Formula  System  Theory  Remark  Result
hydrolytic cleavage by H3O⁺(aq) of the Si–O bond in Si(OH)2F-OH  3 further explicit waters, etchant at 1 mol/L, associative path  ωB97M-V/C-PCM//B3LYP-D4  this method missed its lab check; in ωB97M-V/SMD it lies below a neighboring minimum, so is no barrier from that side; probably too high, as the hydronium must stay beside the bond  Gibbs free energy of the first transition state (Si-O bond formation) relative to the separated reactants at 25 °C 65.7 kJ mol⁻¹; Gibbs free energy of the second transition state (H transfer) relative to the separated reactants at 25 °C 65.8 kJ mol⁻¹; ΔG‡ for H transfer via TS3 measured from the separated reactants at 25 °C 66.6 kJ mol⁻¹
F⁻-induced Si–Ge bond scission in the SiGe model cluster SiH2(GeH3)-GeH3 in water  no further explicit waters, etchant at 1 mol/L, associative path  ωB97M-V/C-PCM//B3LYP-D4  this method missed its lab check; no saddle was found, so a constrained structure stands in for it; with so few waters the separated reactants lie too high, so the etchant seems too reactive  Gibbs free energy of the first transition state (Si-F bond formation) relative to the separated reactants at 25 °C 21.7 kJ mol⁻¹; G(TS2) − G(separated reactants) for the Si–Ge bond-breaking step at 25 °C -10.2 kJ mol⁻¹
Si-O bond breaking in SiF3-OSi(CH3)3 by water attack in aqueous solution, as a cluster model of a silylated oxide or low-k film  3 further explicit waters, in pure water, associative path  ωB97M-V/C-PCM//B3LYP-D4  this method missed its lab check; no saddle was found, so a constrained structure stands in for it  Gibbs free energy of the first transition state (Si-O bond formation) relative to the separated reactants at 25 °C 40.9 kJ mol⁻¹
the aqueous cleavage of the In-N bond of In(OH)2(H2O)-NHIn(OH)2(H2O) (a cluster model of InN) by H3PO4  3 further explicit waters, etchant at 1 mol/L, a path on which the metal first binds the new group  PBE0-D3(BJ)/SMD//B3LYP-D4  this method missed its lab check; includes the metal's uptake of water; the metal may hold too few waters; forms with a further bridge, which can be much lower, were left out  Gibbs free energy of the first transition state (In-O bond formation) relative to the separated reactants at 25 °C -60.7 kJ mol⁻¹; ΔG(separated reactants → intermediate) at 25 °C, with the bond still intact and a new ligand other than water on the metal -102.7 kJ mol⁻¹; ΔG_TS2 (In-N breaking + H transfer, T = 25 °C, relative to the free reactants) -30.2 kJ mol⁻¹; G(product complex) − G(separated reactants) at 25 °C -110.0 kJ mol⁻¹
aqueous cleavage of the Si-Si bond of SiH(OSiH3)(SiH3)-SiH3 (a cluster model of silicon's native oxide) by F⁻ with NH4⁺  3 further explicit waters, etchant at 1 mol/L, its parts already together, associative path  ωB97M-V/C-PCM//B3LYP-D4  this method missed its lab check; no saddle was found, so a constrained structure stands in for it  Gibbs free energy of the first transition state (Si-F bond formation) relative to the separated reactants at 25 °C 47.0 kJ mol⁻¹; ΔG(TS2, Si–Si cleavage) vs. separated reactants at 25 °C 77.0 kJ mol⁻¹
H3PO4-mediated Si–Ge bond hydrolysis in Si(GeH3)3–GeH3 (SiGe cluster model) in water  3 further explicit waters, etchant at 1 mol/L, direct path with no adduct  ωB97M-V/C-PCM//B3LYP-D4  this method missed its lab check; no saddle was found, so a constrained structure stands in for it  G_rel(TS1) for Si-O formation, Si-Ge scission and H transfer (T = 25 °C, separated reactants = 0) 146.6 kJ mol⁻¹
aqueous-phase reaction of H3PO4 with the cyclic silicon nitride cluster SiF2NH(SiH2NH) that breaks the Si–N bond of SiF2-NH  3 further explicit waters, etchant at 1 mol/L, associative path  LC-ωPBE-D3(BJ)/SMD//B3LYP-D4  this method missed its lab check; no saddle was found, so a constrained structure stands in for it  Gibbs free energy of the first transition state (Si-O bond formation) relative to the separated reactants at 25 °C 32.2 kJ mol⁻¹
Ge–Si bond cleavage in Ge(OH)F2-SiH3 (a cluster model of SiGe) by HF2⁻ in aqueous solution  3 further explicit waters, etchant at 1 mol/L, associative path  r2SCAN-D4/SMD//B3LYP-D4  this method missed its lab check; no saddle was found, so a constrained structure stands in for it  Gibbs free energy of the first transition state (Ge-F bond formation) relative to the separated reactants at 25 °C 19.7 kJ mol⁻¹
Si–Ge bond cleavage in SiH(GeH3)2-GeH3 (a cluster model of SiGe) by NH2O⁻ in aqueous solution  3 further explicit waters, etchant at 1 mol/L, associative path  LC-ωPBE-D3(BJ)/SMD//B3LYP-D4  this method missed its lab check; no saddle was found, so a constrained structure stands in for it  Gibbs free energy of the first transition state (Si-O bond formation) relative to the separated reactants at 25 °C 34.3 kJ mol⁻¹; G(TS2) − G(separated reactants) for the Si–Ge bond-breaking step at 25 °C 57.4 kJ mol⁻¹
Ge–Si bond oxidation reaction between GeH2(OH)-SiH3 (cluster representation of SiGe) and the aqueous H2O2/HCl system  3 further explicit waters, etchant at 1 mol/L, its parts already together, multistep oxidation  ωB97M-V/SMD//B3LYP-D4  this method missed its lab check; in ωB97M-V/SMD it lies below a neighboring minimum, so is no barrier from that side  ΔG at 25 °C from the separated reactants to the first transition state (Si–O bond formation with hydrogen transfer) 58.0 kJ mol⁻¹
aqueous-phase Ge–O bond cleavage by H2O in the Ge(OH)3-OSiH3 model cluster for the oxide of SiGe  6 further explicit waters, in pure water, associative path  ωB97M-V/C-PCM//B3LYP-D4  this method missed its lab check; in ωB97M-V/SMD it lies below a neighboring minimum, so is no barrier from that side  Gibbs free energy of the first transition state (Ge-O bond formation) relative to the separated reactants at 25 °C 21.3 kJ mol⁻¹; Gibbs free energy of the second transition state (H transfer) relative to the separated reactants at 25 °C 31.8 kJ mol⁻¹
Si-Si bond-breaking attack of NH2O⁻(aq) on the SiF3-SiH3 cluster model of silicon  3 further explicit waters, etchant at 1 mol/L, associative path  PBE0-D3(BJ)/SMD//B3LYP-D4  this method missed its lab check; no saddle was found, so a constrained structure stands in for it  Gibbs free energy of the first transition state (Si-N bond formation) relative to the separated reactants at 25 °C 42.2 kJ mol⁻¹
aqueous cleavage of the Si-C bond of SiF3-CH2SiH3 (a cluster model of SiC or SiCO) by OH⁻ with N(CH3)4⁺  3 further explicit waters, etchant at 1 mol/L, its parts already together, associative path  ωB97M-V/SMD//B3LYP-D4  this method missed its lab check; no saddle was found, so a constrained structure stands in for it  ΔG at 25 °C from the separated reactants to the first transition state (Si–O bond formation with hydrogen transfer) 31.8 kJ mol⁻¹
the aqueous oxidation of the Si-C bond of Si(OSiH3)2(OH)-CH3 (a cluster model of a low-k organosilicate) by H2O2  3 further explicit waters, etchant at 1 mol/L, multistep oxidation  r2SCAN-D4/SMD//B3LYP-D4  this method missed its lab check; in ωB97M-V/SMD it lies below a neighboring minimum, so is no barrier from that side  Gibbs free energy of the first transition state (Si-O bond formation and 2 H transfers) relative to the separated reactants at 25 °C 79.2 kJ mol⁻¹
W–O bond-breaking step in the wet etching of WO3 (modeled by the WO2(OH)-OWO2OH cluster) by CH3COOH(aq)  3 further explicit waters, etchant at 1 mol/L, a path on which the metal first binds the new group  LC-ωPBE-D3(BJ)/SMD//B3LYP-D4  this method missed its lab check; includes the metal's uptake of water; the metal may hold too few waters; forms with a further bridge, which can be much lower, were left out  Gibbs free energy of the first transition state (W-O bond formation) relative to the separated reactants at 25 °C -28.8 kJ mol⁻¹; Gibbs energy change at 25 °C from the separated reactants to the first intermediate (bond uncleaved, metal bearing a new group other than water) -46.1 kJ mol⁻¹; Gibbs free energy of the second transition state (H transfer) relative to the separated reactants at 25 °C -29.9 kJ mol⁻¹; ΔG(IM2) relative to isolated reactants (bond unbroken, new metal-bound group other than H₂O, T = 25 °C) -29.8 kJ mol⁻¹; Gibbs free energy of TS3 (W-O bond cleavage) relative to the separated reactants at 25 °C -1.1 kJ mol⁻¹
Ti-O bond breaking by H2SO4(aq) in TiO2 modeled as a Ti(OH)3-OTi(OH)3 cluster  3 further explicit waters, etchant at 1 mol/L, its parts already together, a path on which the metal first binds the new group  r2SCAN-D4/SMD//B3LYP-D4  this method missed its lab check; no saddle was found, so a constrained structure stands in for it; includes the metal's uptake of water; the metal may hold too few waters; forms with a further bridge, which can be much lower, were left out  Gibbs free energy of the first transition state (Ti-O bond formation) relative to the separated reactants at 25 °C -19.0 kJ mol⁻¹